[r2SCAN meta-GGA] Ti4Co3Ni [R-3m]: density of states at the Fermi energy = 0.61 per eV per atom
[r2SCAN meta-GGA] rhombohedral YNb2Ni9 [R-3m]: density of states at the Fermi energy = 0.93 per eV per atom
[r2SCAN meta-GGA] Pt2ZnSi2 [C2/m]: density of states at the Fermi energy = 0.27 per eV per atom
[r2SCAN meta-GGA] La3Pd3Pt [Imm2]: density of states at the Fermi energy = 0.62 per eV per atom
[r2SCAN meta-GGA] trigonal LiIrTeO6 [P-31c]: density of states at the Fermi energy = 0.19 per eV per atom
[r2SCAN meta-GGA] rhombohedral Sc8C3N [R-3m]: density of states at the Fermi energy = 0.41 per eV per atom
[r²SCAN+rVV10] cubic CaLa3Bi4 [Pm-3m]: density of states at the Fermi energy = 0.57 per eV per atom
[r2SCAN meta-GGA] monoclinic Ag7PbF12 [Cm]: density of states at the Fermi energy = 0.24 per eV per atom